DFT results

PBEsol+DMFT gives orthorhombic Mg$_3$MoN$_3$ in Cmcm a maximum dynamically screened moment of a d shell in the paramagnetic state of 0.085 μ_B, a largest instantaneous d-electron local moment of 1.686 μ_B and a mass enhancement m*/m of 1.100.
PBEsol+DMFT predicts that tetragonal Ni$_8$CuRhAl$_{10}$ in I4/mmm (+1.5% biaxial strain in the (001) plane) has a maximum dynamically screened moment of a d shell in the paramagnetic state of 0.057 μ_B, a largest instantaneous d-electron local moment of 1.073 μ_B and a mass enhancement m*/m of 1.143.
PBEsol+DMFT gives orthorhombic Ca$_2$Co$_2$SiN in Immm (-1.5% biaxial strain in the (010) plane, other dimensions held) a maximum dynamically screened moment of a d shell in the paramagnetic state of 0.203 μ_B, a largest instantaneous d-electron local moment of 1.396 μ_B and a mass enhancement m*/m of 1.409.
PBEsol+DMFT gives Y3Rh2PtIn3 in P-62m a maximum dynamically screened moment of a d shell in the paramagnetic state of 0.040 μ_B, a largest instantaneous d-electron local moment of 1.165 μ_B and a mass enhancement m*/m of 1.023.
PBEsol+DMFT gives 2H-NbSe2 in P63/mmc a maximum dynamically screened moment of a d shell in the paramagnetic state of 0.281 μ_B and a largest instantaneous d-electron local moment of 1.712 μ_B.
PBEsol+DMFT predicts that cubic TiIrCoRu in F$\bar{4}$3m has a maximum dynamically screened moment of a d shell in the paramagnetic state of 1.220 μ_B, a largest instantaneous d-electron local moment of 1.716 μ_B and a mass enhancement m*/m of 2.559.
PBEsol+DMFT predicts that hexagonal La$_3$TiSb$_5$ in P6$_3$/mcm has a maximum dynamically screened moment of a d shell in the paramagnetic state of 0.139 μ_B, a largest instantaneous d-electron local moment of 1.617 μ_B and a mass enhancement m*/m of 1.057.
PBEsol+DMFT predicts that rhombohedral Y$_2$NiZnO$_6$ in R$\bar{3}$ has a maximum dynamically screened moment of a d shell in the paramagnetic state of 0.043 μ_B and a largest instantaneous d-electron local moment of 1.178 μ_B.
PBEsol+DMFT gives rhombohedral LiNi$_2$IO$_6$ in R3 a maximum dynamically screened moment of a d shell in the paramagnetic state of 1.892 μ_B and a largest instantaneous d-electron local moment of 1.924 μ_B.
PBEsol+DMFT gives tetragonal TaPd in P4/nmm a maximum dynamically screened moment of a d shell in the paramagnetic state of 0.020 μ_B, a largest instantaneous d-electron local moment of 0.821 μ_B and a mass enhancement m*/m of 1.008.
PBEsol+DMFT predicts that tetragonal CoPt$_2$Pd$_2$ in I4/mmm (at 5 GPa) has a maximum dynamically screened moment of a d shell in the paramagnetic state of 1.283 μ_B, a largest instantaneous d-electron local moment of 1.802 μ_B and a mass enhancement m*/m of 1.993.
PBEsol+DMFT predicts that tetragonal Au$_2$NiSn in P4/mmm has a maximum dynamically screened moment of a d shell in the paramagnetic state of 0.146 μ_B, a largest instantaneous d-electron local moment of 0.965 μ_B and a mass enhancement m*/m of 1.399.